Simulation summary

compound, symmetry, case, theory, E(ε) − E(0) [meV/atom], shear stress [GPa]
Pb4Au, Ccce, applied [100]–[001] shear of +1.8%, MACE-MPA-0 (machine-learned potential), 0.337, 0.200